First-principles data

Calculations on m-HfO$_2$ with PBEsol yield a harmonic mean of the directional hole effective masses of 2.422 m_e.
Calculations on ordered PbS$_{0.8}$Se$_{0.2}$ in C2/m with PBE (remark: doubtful) yield a harmonic mean of the directional hole effective masses of 0.146 m_e.
Calculations on Al$_3$La$_2$O$_9$Y in P-3m1 with r²SCAN yield a harmonic mean of the directional hole effective masses of 0.861 m_e.
Calculations on HfO$_6$TiZr in P3m1 with PBEsol yield a harmonic mean of the directional hole effective masses of 0.703 m_e.
With PBE, we obtain for O$_8$SiTiZr$_2$ in C2/m a harmonic mean of the directional hole effective masses of 1.998 m_e.
With PBE, we obtain for F$_5$Li$_2$OSb in P3$_1$ (remark: doubtful) a harmonic mean of the directional hole effective masses of 5.278 m_e.
Calculations on Pb$_6$SSe$_2$Te$_3$ in C2 (+1.6% biaxial strain in the (100) plane) with PBE yield a harmonic mean of the directional hole effective masses of 0.170 m_e, a ΔE vs. the undeformed cell of 2.155 meV per atom and a mean in-plane stress σ$_∥$ (positive = tensile) of 0.671 GPa.
Calculations on ordered AlP$_{0.75}$As$_{0.25}$ in Amm2 with PBEsol yield a harmonic mean of the directional hole effective masses of 0.305 m_e, a polycrystalline shear modulus in the Voigt-Reuss-Hill approximation of 44.22 GPa, a Young's modulus E in the Hill approximation of 112.7 GPa, a VRH Poisson's ratio of 0.274 and a Vickers hardness (empirical model) of 6.677 GPa.
Calculations on Ba2YInSe5 in Cmc21 (+1% biaxial strain in the (001) plane, other dimensions held) with r²SCAN yield a harmonic mean of the directional hole effective masses of 0.605 m_e, a ΔE vs. the undeformed cell of 1.438 meV per atom and a mean in-plane stress σ$_∥$ (positive = tensile) of 0.844 GPa.
Calculations on Ca$_2$NbO$_6$Sc in P4/mmm with PW91 (remark: doubtful) yield a harmonic mean of the directional hole effective masses of 1.408 m_e.
Calculations on LiInSe2 in I4/mcm with r²SCAN yield a harmonic mean of the directional hole effective masses of 0.608 m_e.
With PBE+D3(BJ), we obtain for BiO$_4$Sb in P2$_1$/c (-1.5% biaxial strain in the (001) plane) a harmonic mean of the directional hole effective masses of 1.107 m_e.
Calculations on ordered Mg$_{0.25}$Cd$_{0.5}$Zn$_{0.25}$Te in Cm (+1.5% shear strain between [100] and [010]) with r²SCAN yield a harmonic mean of the directional hole effective masses of 0.281 m_e, a ΔE vs. the undeformed cell of 0.283 meV per atom and a τ of 0.180 GPa.
Calculations on Pb2Cd2S3Se in P3m1 with PBEsol (remark: doubtful) yield a harmonic mean of the directional hole effective masses of 1.000 m_e.
Calculations on AsLi$_5$O in F-43m with r²SCAN yield a harmonic mean of the directional hole effective masses of 0.345 m_e.
Calculations on BeS$_2$Zn in P3m1 with optB88-vdW yield a harmonic mean of the directional hole effective masses of 0.555 m_e, a polycrystalline shear modulus in the Voigt-Reuss-Hill approximation of 38.23 GPa, a Young's modulus E in the Hill approximation of 98.08 GPa, a stiffness matrix element C11 of 124.9 GPa and a stiffness matrix element C12 of 50.32 GPa.
With PBE, we obtain for BiO$_7$TaY$_2$ in Imma a harmonic mean of the directional hole effective masses of 2.551 m_e.
With PBEsol, we obtain for ordered CuIn$_{0.5}$Ga$_{0.5}$O$_2$ in P-3m1 (+1% uniaxial strain along [0001]) (remark: doubtful) a harmonic mean of the directional hole effective masses of 3.016 m_e.
With PBEsol, we obtain for Pb2ScNbO6 in Amm2 a harmonic mean of the directional hole effective masses of 0.573 m_e, a polycrystalline shear modulus in the Voigt-Reuss-Hill approximation of 48.77 GPa and a Young's modulus E in the Hill approximation of 127.2 GPa.
Calculations on AsN$_4$ScY$_2$ in Pmm2 with PBE (remark: doubtful: the gap is so narrow that the bands may be inverted) yield a harmonic mean of the directional hole effective masses of 0.213 m_e.
Calculations on a sheet of SnS (-0.75% biaxial strain in its plane) with PBEsol yield a harmonic mean of the directional hole effective masses of 0.151 m_e, a ΔE vs. the undeformed cell of 1.063 meV per atom and an avg. in-plane σ$_{2D}$ (tension > 0) of -0.374 N/m.
With PBEsol, we obtain for MgCdGa2Al2O8 in Imm2 (-2% uniaxial strain along [100]) a harmonic mean of the directional hole effective masses of 1.258 m_e, a ΔE vs. the undeformed cell of 2.914 meV per atom and a uniaxial normal stress (compression negative) of -4.277 GPa.
Calculations on ordered Mg$_{0.25}$Zn$_{0.75}$O in Pm (+0.75% biaxial strain in the (010) plane) with r²SCAN yield a harmonic mean of the directional hole effective masses of 0.766 m_e, a ΔE vs. the undeformed cell of 0.926 meV per atom and a mean in-plane stress σ$_∥$ (positive = tensile) of 1.756 GPa.
Calculations on InNb$_2$O$_8$Sc in P2 (+4.5% shear strain between [001] and [010]) with PBEsol (remark: doubtful) yield a harmonic mean of the directional hole effective masses of 2.496 m_e.